Computed values

With PBE0-D3(BJ)/SMD//B3LYP-D4, we obtain for the cleavage of the Y–O bond of the yttrium silicate cluster model Y(OH)2(H2O)-OSi(OH)3 by OH⁻ in water (hydrolytic pathway, 1 M etchant, 3 added explicit waters) (remark: this method missed its lab check; the change with temperature is unreliable; the metal has fewer neighbors than in many solids, so may react far more easily than its film; the metal may hold too few waters; ωB97M-V's barriers on metals are below measured ones; forms with a further bridge, which can be much lower, were left out) a common logarithm of the transition-state theory (TST) rate per bond per second in 1 molar etchant at 80 °C of 9.0.